Simulation summary

| Formula | System | Method | Remark | Result |
|---|---|---|---|---|
| InP | S replacing P neighboring an In vacancy | r2SCAN | S_P–v_In can rearrange into a lower defect | lowest energy found relative to the nearest pair (charge -2, 4.9 Å apart) 0.61 eV |
| Si | S on a lattice site neighboring Sn on a lattice site | r2SCAN | - | lowest energy found relative to the nearest pair (charge +2, 3.85 Å apart) 0.43 eV; lowest energy found relative to the nearest pair (charge +2, 4.52 Å apart) 0.47 eV; lowest energy found relative to the nearest pair (charge +2, 5.45 Å apart) 0.46 eV |
| CdTe | I replacing Te neighboring a Cd vacancy | r2SCAN | - | lowest energy found relative to the nearest pair (charge -1, 5.44 Å apart) 0.37 eV |
| diamond (C) | Al on a lattice site neighboring As on a lattice site | r2SCAN | - | lowest energy found relative to the nearest pair (charge 0, 2.52 Å apart) -1.46 eV; lowest energy found relative to the nearest pair (charge 0, 2.95 Å apart) -1.40 eV; lowest energy found relative to the nearest pair (charge 0, 3.56 Å apart) -1.05 eV |